hcp cobalt, vacancy-assisted diffusion of substitutional Ge on Co sites, path: the lowest for long-range travel | PBEsol (remark: a rival form or path lies close; the same calculation in RPBE missed its lab check) | migration volume (positive if pressure raises the barrier) 1.5 Å³ | slope of the migration barrier with tensile biaxial strain in the (001) plane -31 meV/% | slope of the migration barrier with tensile strain under uniaxial stress along [100] (minimum over orientations) -41 meV/% | slope of the migration barrier with tensile strain under uniaxial stress along [100] (maximum over orientations) 55 meV/%
Ag (silver) (space group #225), vacancy-assisted diffusion of substitutional Cu on Ag sites, path: the lowest for long-range travel | RPBE (remark: a rival form or path lies close; the same calculation in PBEsol missed its lab check) | migration volume (positive if pressure raises the barrier) 4.0 Å³ | slope of the migration barrier with tensile biaxial strain in the (111) plane (minimum over orientations) -29 meV/% | slope of the migration barrier with tensile biaxial strain in the (111) plane (maximum over orientations) -13 meV/% | slope of the migration barrier with tensile strain under uniaxial stress along [100] (minimum over orientations) -35 meV/% | slope of the migration barrier with tensile strain under uniaxial stress along [100] (maximum over orientations) 13 meV/%
baddeleyite (zirconia), C_i migration, path: the lowest for long-range travel along one line, charge +4 | HSE06 (remark: a rival form or path lies close; not checked against measurements) | migration volume (positive if pressure raises the barrier) -7.0 Å³ | slope of the migration barrier with tensile biaxial strain in the (001) plane -93 meV/% | slope of the migration barrier with tensile strain under uniaxial stress along [100] 190 meV/%
hexagonal germanium dioxide, F_i migration, path: the lowest for long-range travel along one line, charge -1 | HSE06 (remark: a rival form or path lies close; not checked against measurements) | migration volume (positive if pressure raises the barrier) -11.0 Å³ | slope of the migration barrier with tensile biaxial strain in the (001) plane 63 meV/% | slope of the migration barrier with tensile strain under uniaxial stress along [100] (minimum over orientations) 23 meV/% | slope of the migration barrier with tensile strain under uniaxial stress along [100] (maximum over orientations) 24 meV/%
body-centered cubic niobium, vacancy-assisted diffusion of substitutional Ag on Nb sites, path: the lowest for long-range travel | RPBE (remark: a rival form or path lies close; the same calculation in PBEsol missed its lab check) | migration volume (positive if pressure raises the barrier) 1.2 Å³ | slope of the migration barrier with tensile biaxial strain in the (110) plane (minimum over orientations) -78 meV/% | slope of the migration barrier with tensile biaxial strain in the (110) plane (maximum over orientations) 65 meV/% | slope of the migration barrier with tensile strain under uniaxial stress along [100] -4 meV/%
body-centered cubic molybdenum, vacancy-assisted diffusion of substitutional Zr on Mo sites, path: the lowest for long-range travel | RPBE (remark: the same calculation in PBEsol missed its lab check) | migration volume (positive if pressure raises the barrier) 0.2 Å³ | slope of the migration barrier with tensile biaxial strain in the (110) plane (minimum over orientations) -43 meV/% | slope of the migration barrier with tensile biaxial strain in the (110) plane (maximum over orientations) 49 meV/% | slope of the migration barrier with tensile strain under uniaxial stress along [100] (minimum over orientations) -6 meV/% | slope of the migration barrier with tensile strain under uniaxial stress along [100] (maximum over orientations) 7 meV/%
face-centered cubic rhodium, Rh diffusion via vacancies, path: a nearest-neighbour hop | r²SCAN (remark: the same calculation in PBEsol missed its lab check) | migration volume (positive if pressure raises the barrier) 3.0 Å³ | slope of the migration barrier with tensile biaxial strain in the (111) plane (minimum over orientations) -92 meV/% | slope of the migration barrier with tensile biaxial strain in the (111) plane (maximum over orientations) -61 meV/% | slope of the migration barrier with tensile strain under uniaxial stress along [100] (minimum over orientations) -130 meV/% | slope of the migration barrier with tensile strain under uniaxial stress along [100] (maximum over orientations) 34 meV/%
4H-silicon carbide, Cl_i migration, path: the lowest for long-range travel within one plane, charge -1 | HSE06 (remark: a rival form or path lies close; not checked against measurements) | migration volume (positive if pressure raises the barrier) 1.2 Å³ | slope of the migration barrier with tensile biaxial strain in the (001) plane 4 meV/% | slope of the migration barrier with tensile strain under uniaxial stress along [100] (minimum over orientations) -15 meV/% | slope of the migration barrier with tensile strain under uniaxial stress along [100] (maximum over orientations) 34 meV/%
wurtzite gallium nitride, vacancy-assisted diffusion of substitutional Ca on Ga sites, path: the lowest for long-range travel within one plane, charge -4 | PBEsol (remark: the pair may not be bound; a rival form or path lies close; not checked against measurements) | migration volume (positive if pressure raises the barrier) -2.8 Å³ | slope of the migration barrier with tensile biaxial strain in the (001) plane 39 meV/% | slope of the migration barrier with tensile strain under uniaxial stress along [100] (minimum over orientations) -65 meV/% | slope of the migration barrier with tensile strain under uniaxial stress along [100] (maximum over orientations) 115 meV/%
corundum (alumina), S_i migration, path: the lowest for long-range travel, charge +2 | HSE06 (remark: a rival form or path lies close; not checked against measurements) | migration volume (positive if pressure raises the barrier) 3.1 Å³ | slope of the migration barrier with tensile biaxial strain in the (001) plane -46 meV/% | slope of the migration barrier with tensile strain under uniaxial stress along [100] (minimum over orientations) -101 meV/% | slope of the migration barrier with tensile strain under uniaxial stress along [100] (maximum over orientations) 102 meV/%
MnP-type NiSi (space group Pnma), O migration by the interstitial mechanism, path: the lowest for long-range travel along one line | r²SCAN (remark: a rival form or path lies close; not checked against measurements) | migration volume (positive if pressure raises the barrier) -1.5 Å³ | slope of the migration barrier with tensile biaxial strain in the (001) plane -70 meV/% | slope of the migration barrier with tensile strain under uniaxial stress along [100] -45 meV/%
C54-titanium disilicide, vacancy-assisted diffusion of substitutional vanadium on Ti sites, path: the lowest for long-range travel along one line | PBEsol (remark: a rival form or path lies close; not checked against measurements) | migration volume (positive if pressure raises the barrier) 9.9 Å³ | slope of the migration barrier with tensile biaxial strain in the (001) plane -150 meV/% | slope of the migration barrier with tensile strain under uniaxial stress along [100] -63 meV/%